GaIn₃Se₂S₂ in No. 160, under biaxial strain of -0.5% in the (0001) plane by PBE+D3(BJ) -> harmonic mean of the directional hole effective masses 0.239 m0